Computed values

| Formula | Symmetry | Functional | Result |
|---|---|---|---|
| MoCoB2 | Pnma | r2SCAN meta-GGA | density of states within about 0.4 eV of the Fermi level 0.494 states/eV per atom |
| CdHg7S5Se3 | P3m1 | Stillinger-Weber (force field) | lowest optical phonon at the zone centre (negative if imaginary) 19.54 cm⁻¹ |